{"formula": "LiIn3Cl6", "sg": "Fm-3m, no. 225", "xc": "r2SCAN+rVV10", "heat of formation [eV/atom]": -1.40}
{"formula": "Cs2AgAuH6", "sg": "I4/mmm, no. 139", "xc": "DFT-r2SCAN", "electron occupation of the 5p subshell per cesium atom": 6.0, "cesium 5p band centre (filled states only, valence band top at zero) [eV]": -7.90, "electron occupation of the 4d subshell per silver atom": 9.8, "silver 4d band centre (filled states only, valence band top at zero) [eV]": -2.82, "electron occupation of the 5d subshell per gold atom": 9.5, "gold 5d band centre (filled states only, valence band top at zero) [eV]": -4.09}
{"formula": "Zn3TeO6", "sg": "P2_1/c, no. 14", "xc": "DFT-r2SCAN", "electron effective mass [m0]": 0.26}
{"formula": "Cu2Fe3P6TeO24", "sg": "P1, no. 1", "xc": "r2SCAN+U", "V_zz at the Te nucleus [×10²¹ V/m²]": -2.67, "asymmetry parameter of the electric field gradient at Te": 0.85}
{"formula": "Zr4Ru3Cu", "sg": "Pmmm, no. 47", "xc": "DFT-r2SCAN", "reflectivity (450 nm) [%]": 46, "reflectivity (550 nm) [%]": 50, "reflectivity (633 nm) [%]": 58, "reflectivity (650 nm) [%]": 59}
{"formula": "C10H6O4", "sg": "P2_1/c, no. 14", "xc": "r2SCAN+rVV10", "VB1–VB2 splitting [eV]": 0.00}
{"formula": "HfZr3Mn8", "sg": "R3m, no. 160", "xc": "DFT-r2SCAN", "density of states at the Fermi level with spin-orbit coupling [per eV per atom]": 0.71, "cohesive energy per atom with spin-orbit coupling (SOC) [eV/atom]": 4.19}
{"formula": "MgTiPt14", "sg": "P4/mmm, no. 123", "xc": "DFT-r2SCAN", "mean Bader charge on magnesium atoms [e]": 1.66, "mean Bader charge on titanium atoms [e]": 1.71, "mean Bader charge on platinum atoms [e]": -0.24}
{"formula": "Rb2AgGdCl6", "sg": "Fm-3m, no. 225", "xc": "r2SCAN+rVV10", "maximum chlorine nuclear quadrupole resonance (NQR) frequency [MHz]": 4.57}
{"formula": "CsPt2S3", "sg": "R-3m, no. 166", "xc": "r2SCAN+rVV10", "electron effective mass [m0]": 0.54}
{"formula": "C10H12ClNO", "sg": "P-1", "xc": "r2SCAN+rVV10", "electron effective mass [m0]": 2.50}
{"formula": "Rb2AgCuCl4", "sg": "Fddd", "xc": "r2SCAN+rVV10", "heat of formation [eV/atom]": -1.42}
{"formula": "LaAgSnSe3", "sg": "P2_1/m, no. 11", "xc": "r2SCAN+rVV10", "V/N [Å3/atom]": 26.8}
{"formula": "Zr3Ga", "sg": "Pm-3m, no. 221", "xc": "DFT-r2SCAN", "unscreened free-carrier plasma energy ħω_p [eV]": 4.01, "energy of the lowest plasmon mode [eV]": 16.30, "Q_LSP (−ε′/ε″) at 633 nm": 0.07, "α_s (opaque sample) [%]": 37, "daylight transmission at 10 nm thickness [%]": 20, "average imaginary part of the interband relative permittivity (800–2500 nm)": 51}
{"formula": "TlAuNpTe3", "sg": "P2_1/m, no. 11", "xc": "DFT-HSE06", "calculated energy gap [eV]": 0.00}
{"formula": "Y2SnSe", "sg": "R-3m, no. 166", "xc": "r2SCAN+rVV10", "ħω_p [eV]": 2.71, "r.m.s. Fermi speed [×10⁵ m/s]": 5.64, "resistivity–mean free path product (ρλ) [×10⁻¹⁶ Ω m²]": 39.1, "ω_p,min [eV]": 2.30, "Drude plasma energy (maximum over directions) [eV]": 2.90, "ρλ product along the best axis [×10⁻¹⁶ Ω m²]": 34.4}